Computed values

[PBEsol ΔSCF on r2SCAN+rVV10 geometries] amorphous HfO2 with 6.7 F atoms/nm², surface Hf atom (bonded to 5 O and F, and to C of the adsorbate; 3.3 Å below the adsorbate-free surface's top heavy atom) beside intact adsorbed AlEt3, 0.84 nm⁻² coverage (remark: its lab check passed, but had no case like this; one small patch, and a learned potential made the glass; the surface is metastable, as it has a lower form; less sure for a transition metal in a compound): Hf 4f7/2 BE shift from the substrate signal = 0.63 eV